Formula & Case & Functional & Remark & Result \\
\hline
clean Cu(111) single-crystal surface & ordered monolayer of the phosphonic acid C12H11O3P (R-PO(OH)2 → RPO3H* + ½ H2, R = biphenyl-4-yl), packing density 5.21 molecules/nm², 2 per supercell & rev-vdW-DF2 & this kind of calculation missed its lab check; such tilts were far too large & mean tilt of the tails from the surface normal 14 degrees \\
a 3-atom Bi cluster on bare tetragonal W2N(001), of the β-Mo2N type & unreacted with the surface & r2SCAN+rVV10 & this method missed its lab check; the slab's magnetism may be an artefact; the surface is metastable, as it has a lower form & energy of the heaped or upright form less the flat-lying form 3.51 eV \\
β-Si3N4 & Sb diffusing interstitially, path: the lowest for long-range travel along one line, charge +1 & hybrid DFT (HSE06) & not checked against measurements & migration barrier 0.09 eV; migration volume (positive if pressure raises the barrier) -0.1 Å³; slope of the migration barrier with tensile biaxial strain in the (001) plane -12 meV/%; slope of the migration barrier with tensile strain under uniaxial stress along [100] -3 meV/% \\
polar Pca2₁ phase of Hf0.5Zr0.5O2 with 12.5 cat.% Ce & at zero stress, single quasirandom Hf14Zr14Ce4O64 supercell without domain walls, tensor axes: 1 long axis, 3 along P (P = 0 in fluorite) & DFT (r2SCAN) & not checked against measurements & piezoelectric constant e33 -1.47 C/m²; piezoelectric constant e31 -1.75 C/m²; piezoelectric constant e32 -1.56 C/m²; piezoelectric constant e15 -0.23 C/m²; piezoelectric constant e24 0.66 C/m² \\
[Cu(H2O)4]⁺(aq) + C6H4N3⁻(aq) ⇌ [Cu(C6H4N3)(H2O)](aq) + 3 H2O & ligand, in any protonation state: benzotriazole & PBE0-D3(BJ)/SMD//B3LYP-D4 with no outer waters & the same calculation in ωB97M-V/SMD missed its lab check; the method's mean absolute error on like measurements is 8.8 log units & log10 of the binding constant at 25 °C 13.4 \\
amorphous phase of InGaZnO4 (3 K/ps quench) & In atom (neighbours O at 2.08, 2.08, 2.18, 2.18 and 2.25 Å; nearest metal Zn at 2.96 Å; 3.48 Å from the defect) at an O vacancy (charge +2; the missing O was bonded to 2 In and 1 Ga; nearest metals In at 2.5 Å, In at 2.6 Å, Ga at 2.6 Å, Ga at 3.2 Å and Zn at 3.2 Å) & LAK on r2SCAN geometries & such values missed their lab check, which had only other elements; a learned potential made the glass & quadrupole coupling C_Q of ¹¹⁵In -307 MHz; field-gradient asymmetry η 0.86 \\
clean α-Al2O3(0001) surface & Cl atom (bonded to Al of the surface) of the adsorbed product of the step HfCl4 → HfCl3* + Cl*, adsorbed at an areal density of 0.73/nm² & r2SCAN+rVV10 & the product may have lower forms & bond length Cl-Al (to the surface) 2.12 Å; height above the adsorbate-free surface's top heavy atom 2.7 Å \\
gas-phase reaction TaI5 + NH3 → TaI4(NH2) + HI & - & transition-state theory on CCSD(T)//ωB97M-V & not checked against measurements; the barrier from the reactants' complex may be much higher & log10 of the rate per molecule in s⁻¹ under 100 Pa of the co-reactant (200 °C) -1.4; log10 of the rate per molecule in s⁻¹ under 100 Pa of the co-reactant (300 °C) -0.7; log10 of the rate per molecule in s⁻¹ under 100 Pa of the co-reactant (400 °C) -0.2 \\
bare W(110) & surface W atom (bonded to 10 W, and to O of the adsorbate; 0.1 Å above the adsorbate-free surface's top heavy atom; one of 2 alike) beside intact adsorbed MeCHO, coverage 0.88 per nm² & PBEsol ΔSCF on r2SCAN+rVV10 geometries & its lab check passed, but had no case like this & core-level W 4f7/2 binding energy (from the Fermi level, calibrated to one measured line) 31.39 eV; core-level W 4f7/2 binding-energy shift (relative to the substrate's own line) 0.00 eV \\
organosilicate glass (SiCOH) with CH3/Si = 2/3 (Si27C18O45H54 model) & reaction Si-CH3 + NH3 → Si-NH2 + CH4 of one molecule with one Si-CH3 bond, at the bond with the lowest-energy activated complex found & r2SCAN+rVV10 & barely checked against measurements; the glass is a bond-switching model; probably about 0.2 eV too low, to judge by coupled cluster on molecules & activation barrier (from the molecule's lowest state beside the bond) 1.47 eV \\
clean (100) surface of TiN & C atom (bonded to 3 H and In; one of 3 alike) of intact adsorbed InMe3, adsorbed at an areal density of 0.86/nm² & r2SCAN ΔSCF on r2SCAN+rVV10 geometries & its lab check passed, but had no case like this; the hole is probably overscreened in this small cell & core-level C 1s binding energy (from the Fermi level, calibrated to one measured line) 284.57 eV \\
the gas-phase ion-pair formation e⁻ + Ni(CO)(N2) → Ni(N2)⁻ (as loosely held pieces) + CO⁺ + e⁻ & - & r2SCAN-D4//ωB97X-D3(BJ) & not checked against measurements; the double hybrid and the other functionals disagree & thermochemical threshold energy at 0 K 16.22 eV \\
orthorhombic (Pca2_1) Hf0.5Zr0.5O2(001) ferroelectric capacitor with Mo(110) electrodes at zero bias & 8 cation planes thick, ordered alloy, bcc Mo strained to fit the film, abrupt single-domain model, polarization counted from cubic fluorite, with La in place of all the outermost cations and 1/2 O removed for each outermost cation at its top interface, at the top electrode & PBEsol with a finer k-mesh on r2SCAN+rVV10 geometries & the same calculation in r2SCAN+rVV10 missed its lab check; includes any change in the interface's bonding & change in the electron barrier on polarization switching (pointing away from the electrode minus toward it) 0.68 eV \\
free-standing rutile (P42/mnm) TiO2(100) slab with 6 cation layers & cell: 2×2, cell area: 54 Å², H2O uptake: 1 per face per cell & r2SCAN+rVV10 & not checked against measurements & polar displacement of the cations relative to the anions in the film's middle (in-plane magnitude) 0.083 Å; polar displacement of the cations relative to the anions in the film's middle (out-of-plane magnitude) 0.000 Å \\
gas-phase dissociative electron attachment e⁻ + AlMe2(NH2) → AlMe2 + NH2⁻ & - & CCSD(T)//ωB97X-D3(BJ) & not checked against measurements & thermochemical threshold energy at 0 K 3.99 eV \\
a free-standing (-111) film of 6 cation layers cut from monoclinic (P21/c) Hf0.5Zr0.5O2 & Hf and Zr in alternate planes, bare, doped with 2 La for Hf and 1 O vacancy per 44 Å² cell, dopants in the middle layers & r2SCAN on r2SCAN+rVV10 geometries & not checked against measurements & solution energy (taking up hexagonal La2O3 and giving off monoclinic HfO2) 1.017 eV per La; magnitude of the change on doping in the vacuum-level step 0.32 eV \\
an isolated pair of neutral Br and Rb atoms & lowest electronic state found, relative to the separate atoms & scalar-relativistic CCSD(T) & not checked against measurements & interaction energy (2 Å apart) 2.960 eV; interaction energy (2.2 Å apart) -0.634 eV; interaction energy (2.4 Å apart) -2.516 eV \\
Ge & divacancy, at the measured lattice, charge -3, spin 1/2, about C1 symmetry, nucleus: Ge with 3 Ge at 2.49 to 2.53 Å, 4.29 Å from the atom with the most spin & hybrid DFT (HSE06) & probably depends on the cell's size; sensitive to the k-mesh; rough, as it's sensitive to the k-mesh; the isotropic part lacks core polarization & principal ⁷³Ge hyperfine value (smallest in size) 60.9 MHz; principal ⁷³Ge hyperfine value (middle in size) 61.7 MHz; principal ⁷³Ge hyperfine value (largest in size) 68.9 MHz \\
perovskite modification of GdScO3 & (001) epilayer with -1% biaxial strain, sp. gr. P21/m & r2SCAN+rVV10 & not checked against measurements & mean bond length of Gd 2.355 Å; shortest bond of Gd 2.237 Å; effective coordination number of Gd 6.1; largest displacement of Gd from its ideal site 0.37 Å; mean bond length of Sc 2.086 Å; shortest bond of Sc 2.060 Å \\
4H-SiC & interstitial W, chemical potentials referenced to the elemental phases & hybrid DFT (HSE06) & a lower state may be missing; a hybrid suits this metal reservoir poorly; not checked against measurements & formation energy with Fermi level at valence band top (charge 0) 9.99 eV \\
reaction Ti(CH3)Cp2* → TiCp2* + CH3* on Si-terminated C54-TiSi2(111) & - & r2SCAN+rVV10//rev-vdW-DF2 & this method puts whole depositions too far uphill & reaction energy (each species adsorbed separately) -0.33 eV \\
the aqueous cleavage of the Ti-O bond of Ti(OH)3-OTi(OH)3 (a cluster model of TiO2) by HCl & 3 further explicit waters, etchant at 1 mol/L, its parts already together, a path on which the metal first binds the new group & PBE0-D3(BJ)/SMD//B3LYP-D4 & this method missed its lab check; includes the metal's uptake of water; the metal may hold too few waters; forms with a further bridge, which can be much lower, were left out & Gibbs energy of the reactant complex relative to the separated reactants (25 °C) -21.6 kJ/mol; Gibbs energy of the first transition state relative to the separated reactants (Ti-Cl forms, 25 °C) -1.2 kJ/mol; Gibbs energy of the first intermediate relative to the separated reactants (with the bond whole and a new group other than water on the metal, 25 °C) -15.8 kJ/mol; Gibbs energy of the second transition state relative to the separated reactants (H transfer, 25 °C) 22.4 kJ/mol; Gibbs energy of the second intermediate relative to the separated reactants (with the bond whole and a new group other than water on the metal, 25 °C) 15.6 kJ/mol; Gibbs energy of the third transition state relative to the separated reactants (Ti-O breaks, 25 °C) 30.4 kJ/mol \\
antipolar orthorhombic (Pbca) HfO2 with Si on 6.25% of the cation sites & clamped to the polar phase's (111) plane at -2% biaxial strain, in its own lowest orientation, one quasi-random Hf30Si2O64 cell & DFT (PBEsol) & not checked against measurements & calculated band gap (counting any defect levels) 3.86 eV \\
(Si, Ce) co-doped monoclinic HfO2 (P21/c) with 6.25% Si and 6.25% Ce on the cation sites & no applied stress, one SQS realization with cell contents Hf28Si2Ce2O64 & DFT (PBEsol) & not checked against measurements & shortest edge of the pseudocubic cell 5.115 Å; middle edge of the pseudocubic cell 5.133 Å; longest edge of the pseudocubic cell 5.349 Å \\